formula & system & functional & remark & energy of the transition state less that on the clean surface, both relative to the gas [eV] \\
\hline
reaction AlH3(N(CH3)3)* → AlH2(N(CH3)3)* + H* on Al/Ni-terminated NiAl(110) precovered with 3.0 (EtCp) per nm² & in-plane cell area 1.64 nm² & optB88-vdW//rev-vdW-DF2 & the same calculation in rev-vdW-DF2 missed its lab check on clean surfaces' barriers; the clean surface's cell may differ in width & 0.68 \\
the reaction IrF6* → IrF5* + F* on Al/Ir-terminated IrAl(110) precovered with 3.9 C2H5 per nm² & 1.02 nm² cell & RPBE//rev-vdW-DF2 & the clean surface's value is doubtful & 0.10 \\